Calculated properties

Q: What does LAK on r²SCAN geometries give for 4H-SiC:Zn (P63mc, [Zn] = 1.3×10²¹ cm⁻³, 2.78% of C sites) (r2SCAN cell dimensions of the dopant-free crystal, periodic neutral dopants, h site 4-fold coordinated by Si, local point group 3m, spin-orbit effects excluded) (remark: not checked against measurements; another form is close in energy, and other methods may prefer it)?
A: The calculated mean energy of the majority-spin Zn p level in the gap (above the valence band edge) is 1.27 eV, the calculated bottom of the majority-spin Zn p level in the gap (above the valence band edge) is 0.64 eV, the calculated top of the majority-spin Zn p level in the gap (above the valence band edge) is 1.81 eV, the filling of the majority-spin Zn p level in the gap is 99 % and the share on Zn of the majority-spin Zn p level in the gap is 29 %.